Calculated properties

HgAs2O6 (space group P-31m), temperature: 300, grain: 50; Boltzmann equation in PET-MAD, on a structure that the potential relaxed and DFT didn't; proportion of lattice thermal conductivity due to interband phonon tunnelling at 300 K (Boltzmann transport, machine-learned interatomic potential): 4.34 %; MLIP-BTE ratio of four-phonon to total scattering for heat-conducting modes at T = 300 K: 4.6 %; thermal-conductivity-weighted median phonon mean free path at 300 K from the BTE with a machine-learning interatomic potential: 11.2 nm; lattice thermal conductivity along the a axis at 300 K from the Boltzmann transport equation with a machine learning interatomic potential: 10.55 W/m·K; lattice thermal conductivity κb at 300 K from BTE calculations with an ML potential: 10.55 W/m·K; MLIP-based BTE lattice thermal conductivity along c at 300 K: 3.50 W/m·K
Bi12La2O26Se2Te5 (space group #42); HSE06; calculated smallest direct band-gap energy Eg,dir: 1.76 eV
NO2F (space group Cmc21); the Bethe-Salpeter equation for an X-ray absorption spectrum (on r2SCAN's bands); F K-edge XANES first-peak cross section (BSE): 3.81 Mb
MnPd6Tl (space group I4mm); r²SCAN; atomic volume: 15.8 A^3/atom
Bi3Sb6Sn (space group #160); r2SCAN+rVV10; RMS Fermi velocity vF,rms: 6.79 10⁵ m/s; smallest unscreened plasma frequency for any polarisation direction: 2.77 eV; resistivity × mean free path (ρλ): 34.2 10⁻¹⁶ Ω m²; best-axis resistivity scaling figure of merit ρ0 × λ: 30.2 10⁻¹⁶ Ω m²; resistivity scaling figure of merit ρ0 × λ (worst axis): 46.7 10⁻¹⁶ Ω m²; plasma frequency ωp along a: 3.38 eV
ThTeSe2 (space group P21/m), carriers: both; HSE06 with spin-orbit coupling where it matters, over all directions; electron band mass: 0.25 m_e
Fe3CoNi4 (space group I4/mmm); r²SCAN; formation energy: -0.11 eV per atom
CSSc2 (space group #166); r²SCAN; formation energy: -1.55 eV per atom
BiO2W (space group #13); r²SCAN; crystal density: 11.00 g/cm3; formation energy ΔEcp relative to the most competing phases: 567 meV/atom; cohesive energy Ec: 4.99 eV per atom; DOS at the Fermi level: 0.52 per eV per atom
Ba4Ga10Sn13 (space group #217); r²SCAN; min. optical phonon freq.: 33 cm⁻¹; maximum phonon frequency ω_max at the Gamma point (no NAC): 211 cm⁻¹; vibrational frequency of barium moving in phase with its own copies: 52 cm⁻¹
Zr2GaN (space group P63/mmc); r²SCAN; atomic volume: 16.1 A^3/atom
AlVO4 (space group Cmm2), temperature: 300; HSE06; largest eigenvalue of the κl tensor at 300 K (HSE06 + BTE): 19.13 W/m·K; directionally averaged lattice thermal conductivity κL of the isotopically pure crystal at 300 K from the HSE06 phonon BTE: 15.11 W/m·K; τ_4ph⁻¹/τ_tot⁻¹ for heat-carrying phonons at T = 300 K (HSE06, Boltzmann equation): 7.4 %; phonon mean free path at 50% cumulative lattice thermal conductivity at 300 K (BTE, HSE06): 22.8 nm; lattice contribution to the a-axis thermal conductivity at 300 K (HSE06 + BTE): 10.85 W/m·K; HSE06 phonon thermal conductivity in the b direction at 300 K from Boltzmann transport theory: 19.13 W/m·K
Al2As4SnZn (space group #82), temperature: 300; Boltzmann equation in r2SCAN+rVV10; average lattice thermal conductivity at 300 K (r2SCAN+rVV10): 22.0 W/m·K; r2SCAN BTE phonon thermal conductivity κph in the direction of poorest heat conduction at 300 K: 20.12 W/m·K; κph anisotropy ratio (max/min, 300 K, r2SCAN-BTE): 1.14; mean relative spectral width of the phonon modes at 300 K from Boltzmann transport theory at the r²SCAN level: 0.44 %; r2SCAN BTE coherent share of κ_lat at 300 K: 0.31 %
HfN3Ta5 (space group #8); r²SCAN; atomic volume: 13.5 A^3/atom
CsMoReTaTe3 (space group #11); r²SCAN; net spin moment: 0.00 μ_B/atom
GePd4Rh4 (space group #139); r²SCAN; crystal density: 11.76 g/cm3; formation energy ΔEcp relative to the most competing phases: 152 meV/atom; cohesive energy Ec: 4.72 eV per atom; DOS at the Fermi level: 1.14 per eV per atom
K4Cu3O2(BO3) (space group P-4); r2SCAN+U; atomic volume: 17.9 A^3/atom
CrS4W (space group #187); r2SCAN+rVV10; shear modulus G: 36 GPa; modulus of elasticity: 87 GPa
Li3MgHf8Zr4N16 (space group I4/mmm); PBEsol; atomic volume: 11.1 A^3/atom
Ba2MgS3SrTe2 (space group #11); r2SCAN+rVV10; net spin moment: 0.00 μ_B/atom
Mg4O9W2 (space group #15); r2SCAN+U; bulk modulus K: 158 GPa
GeTe2 (103) surface (space group #122); r²SCAN; E_surf: 0.28 J/m^2
O8Ti3Zr (space group #122); HSE06+D3; calculated smallest direct band-gap energy Eg,dir: 3.94 eV; crystal density: 4.26 g/cm3; formation energy ΔEcp relative to the most competing phases: 43 meV/atom
AlO3Sc (space group #12); r2SCAN+rVV10; bulk modulus K: 172 GPa [expt.: AlO3Sc (GdFeO3-type perovskite, Pnma): bulk modulus 218 GPa (isothermal, from high-pressure compression)]